{"compound": "hydroxylated monoclinic HfO2(-111), with 2.3 terminal OH and 2.3 bridging OH per nm²", "system": "reaction O-TiCl3* + H2O → O-TiCl2(OH)* + HCl (co-reactant's ligand exchange; following O-H* + TiCl4 → O-TiCl3* + HCl; the grafted Ti is bonded to two O of the surface), 1.31 nm² cell", "method": "r2SCAN+rVV10", "remark": "not checked against measurements", "reactant adsorption energy (negative if bound) [eV]": -1.52, "reaction energy from separated reactants to separated products [eV]": 0.28, "ΔE_rxn (separated reactants → separated products, best site found) [eV]": -0.30}
{"compound": "monoclinic ZrO2", "space_group": "P21/c", "system": "C on O's site next to C on O's site, charge +1, spin 1/2, on the O site with 3 Zr at a mean 2.09 Å and the O site with 3 Zr at a mean 2.09 Å, about C1 symmetry, nucleus: Zr with 6 O at 2.04 to 2.29 Å and 1 C at 2.36 Å, 3.27 Å from the atom with the most spin", "method": "HSE06 hybrid DFT", "integrated spin magnetization in the atom's Voronoi volume [electrons]": 0.056, "l = 0 projected spin population in the atom's PAW sphere [electrons]": 0.009, "PAW-sphere p spin population of the atom [electrons]": 0.002, "atomic d spin population ρ_d (PAW sphere) [electrons]": 0.040}
{"compound": "cubic scandium trialuminide", "space_group": "No. 221", "system": "K diffusion by exchange with a vacancy, Al-site substitutional–vacancy pair, vacancy also on the Al site", "method": "r2SCAN meta-GGA", "QTAIM (Bader) net atomic charge of K at the saddle point [e]": 0.47, "m_K at the TS [Bohr magnetons]": 0, "relaxation volume at the saddle point [Å3]": 23.0, "nearest potassium-scandium distance at the transition state [angstrom]": 2.93, "nearest potassium-aluminum distance at the transition state [angstrom]": 2.98}
{"compound": "a-InGaZnO (In:Ga:Zn = 3:2:1)", "system": "O atom (neighbours Ga at 2.08 Å (which has 6 O), In at 2.12 Å (6 O), Ga at 2.19 Å (5 O), In at 2.28 Å (6 O); 3.9 Å from the defect) at interstitial H (charge -1; as H on metal; nearest metals Ga at 1.7 Å, Ga at 1.9 Å, Ga at 2.8 Å, Ga at 2.9 Å and In at 3.3 Å)", "method": "LAK on r2SCAN geometries", "remark": "such values missed their lab check; a learned potential made the glass; usually not the lowest form at this charge", "nuclear quadrupole coupling constant C_Q of ¹⁷O [MHz]": -1.73, "EFG asymmetry parameter η": 0.81}
{"compound": "a-SiO2 with 4.1 surface OH sites per nm²", "system": "band of the bend of OH bonded to Si (the 2nd highest in wavenumber of 3 such; one mode per cell) at the reacting site before the step O-H* + SiMe3(OMe) → O-SiMe2(OMe)* + CH4, cell area 1.5 nm²", "method": "GGA-PBEsol", "remark": "not checked against measurements; one small patch, and a learned potential made the glass", "infrared band strength per cell for out-of-plane polarisation [km/mol]": 2.8}
{"compound": "HZO", "space_group": "No. 7", "system": "Si-on-Hf substitution, polar orthorhombic polymorph, Hf/Zr ordered in alternate (001) layers, net charge -1, local symmetry C1", "method": "PBEsol at r2SCAN's lattice", "average distance between the defect Si atom and 3 neighboring O atoms [angstrom]": 1.711}
{"compound": "wurtzite AlN", "space_group": "P63mc", "system": "Be on Al's site next to Hf on Al's site, charge -1, spin 1/2, about C1 symmetry, nucleus: Al with 4 N at 1.87 to 1.90 Å, 3.35 Å from the atom with the most spin", "method": "PBEsol on HSE06 geometries", "remark": "the isotropic part lacks core polarization", "²⁷Al Fermi contact coupling A_iso [MHz]": 49.4, "b(²⁷Al) = (A_∥ − A_iso)/2 [MHz]": 1.71}
{"compound": "amorphous Ga-Zn oxide (Ga:Zn = 1:5)", "system": "O atom (bonded to 4 Zn; to 5 Zn without the defect; 3.24 Å from the defect) at an O vacancy (charge 0; the missing O was bonded to 1 Ga and 2 Zn; nearest metals Zn at 1.6 Å, Zn at 1.6 Å, Ga at 2.4 Å, Zn at 2.7 Å and Zn at 2.8 Å)", "method": "r2SCAN meta-GGA", "remark": "not checked against measurements; a learned potential made the glass; with the core hole its sign may differ", "initial-state ΔBE(O 1s) vs. the O mean in the defect-free film [eV]": -0.39, "initial-state contribution to the O 1s binding energy shift, referenced to the same atom with no defect present [eV]": 0.11}
{"compound": "Zn substituting for Cu in amorphous Cu50Zr50", "system": "mean of the per-site values", "method": "r2SCAN meta-GGA", "remark": "not checked against measurements; a learned potential made the glass", "E_f of the substitutional defect relative to bulk Zn and bulk Cu [eV]": -0.15}
{"compound": "intermediate in the aqueous cleavage of the Si-H bond of Si(SiH3)(OH)2-H (a cluster model of silicon) by water (helped by H3PO4)", "system": "3 further explicit waters, etchant at 1 mol/L, associative path; at this point: adduct", "method": "B3LYP-D4/C-PCM", "d(Si–H) for the bond to the leaving group [angstrom]": 1.487}
{"compound": "Ruddlesden-Popper Sr4Ti3O10 with 1 Ba for Sr in 2 formula units", "system": "stress-free, space group Amm2, the ideal Ruddlesden-Popper cell's axes a ≤ b, single domain at 0 K and fixed strain", "method": "r2SCAN+rVV10 with PBEsol's Born charges and ε∞", "remark": "this method missed its lab check; a very soft mode makes the permittivity uncertain along one axis; functionals disagree over twofold along one direction", "average total (electronic + ionic) dielectric constant": 332, "static dielectric tensor component ε_aa": 478, "static relative permittivity along the b axis": 478, "ε_c(0)": 39.4}
{"compound": "Ge vacancy near the SiO2/strained Si0.75Ge0.25(110) interface (in-plane lattice parameter of Si)", "system": "2.9 Å into Si0.75Ge0.25 from interface no. 1, site having 1 Ge and 3 Si atoms as bonding partners", "method": "HISS", "remark": "one site in one model; not converged with the cell's size; the same calculation in HSE06 missed its lab check", "U_eff (q = -1) [eV]": 0.44}